1. ZnBeO₂ (I4̄2d): r2SCAN clamped-ion permittivity ε∞ computed with the r2SCAN functional 3.57
2. Mg3Ga2Se6 (R3): HSE06 calculated min. direct gap 2.36 eV, calculated band gap with SOC 2.30 eV
3. SrPbO₂ (Pmmn): r2SCAN+rVV10 total magnetic moment per atom 0.00 μ_B/atom
4. CsLa₃O₅ (Pnma): r2SCAN formation energy from the elements -3.24 eV atom⁻¹